Simulation summary

Within r²SCAN, Si: silicon with 1 C and 1 P added, and 3 Si removed, in charge state +1, structure b3ab78 is found to have a ΔE vs. initial structure of -0.62 eV. Within PBEsol, SiO2: α-quartz with 1 Ge and 3 O added, and 1 Si removed, structure f4802e is found to have a ΔE vs. initial structure of -0.25 eV. Al2O3: α-Al2O3 with 1 Ga and 1 O added, and 1 Al removed, structure 140101 was studied in r²SCAN, where its ΔE vs. initial structure equals -0.23 eV. HfO2: the (−111) surface of monoclinic HfO2 with 5 F and 1 H added, and 2 O removed, structure aed510 was studied in PBEsol, where its ΔE vs. initial structure equals -0.30 eV. Within r²SCAN, SiC: 4H-SiC with 2 Al and 3 C added, and 2 Si removed, in charge state −1, structure 0b7326 is found to have a ΔE vs. initial structure of -0.57 eV. Within PBEsol, AlN: AlN with 1 C and 2 O added, and 2 N removed, in charge state −2, structure 2636e6 is found to have a ΔE vs. initial structure of -0.59 eV. MgO: MgO with 1 C and 2 H added, and 1 Mg removed, in charge state +2, structure 358d03 was studied in PBEsol, where its ΔE vs. initial structure equals -6.48 eV. In2O3: In2O3 with 1 N, 2 O and 1 H added, structure 47ab47 was studied in r²SCAN, where its ΔE vs. initial structure equals -0.86 eV. BN: monolayer hexagonal BN with 3 Si added, structure 939117 was studied in r²SCAN, where its ΔE vs. initial structure equals -7.69 eV. Within r²SCAN, C: diamond with 1 C and 3 H added, in charge state +1, structure 697ca6 is found to have a ΔE vs. initial structure of -2.89 eV. Within r²SCAN, Ge: germanium with 2 O and 1 Si added, structure c1a950 is found to have a ΔE vs. initial structure of -2.18 eV. Within PBEsol, GaN: GaN with 4 H added, structure f9afae is found to have a ΔE vs. initial structure of -2.87 eV. Within PBEsol, WSe2: monolayer WSe2 with 1 Au, 1 F and 2 W added, and 3 Se removed, structure ad854b is found to have a ΔE vs. initial structure of 0.73 eV. ZrO2: monoclinic ZrO2 with 2 Al and 1 O added, and 2 Zr removed, in charge state −1, structure 4ced53 was studied in PBEsol, where its ΔE vs. initial structure equals -1.02 eV. InSe: monolayer InSe with 2 O added and 1 Se removed, structure cabb81 was studied in PBEsol, where its ΔE vs. initial structure equals -1.17 eV. CdTe: CdTe with 1 As and 3 Se added, and 3 Te removed, in charge state +1, structure 067af1 was studied in PBEsol, where its ΔE vs. initial structure equals 0.05 eV. Cu: the Cu(111) surface with 3 O and 3 H added, structure ca80a4 was studied in PBEsol, where its ΔE vs. initial structure equals -3.44 eV. TiN: the TiN(001) surface with 1 Cl and 2 H added, and 1 N removed, structure b31aa1 was studied in PBEsol, where its ΔE vs. initial structure equals -2.94 eV. Within PBEsol, MoS2: monolayer MoS2 with 1 C and 1 H added, and 3 S removed, structure c5ec5d is found to have a ΔE vs. initial structure of -0.07 eV.